Simulation summary

DFT (PBEsol) gives the neutral V(N) defect (next to 3 Nb and 3 Ti) in TiNbWN3 (P3m1) (24-atom cell, from the pure elements) a ΔEf of 4.57 eV.

r²SCAN+D4 gives the neutral V(Cu) defect (next to 9 Cu and 3 Si) in Cu5Si (P-62m) (36-atom cell, Si-rich) a ΔEf of 0.88 eV.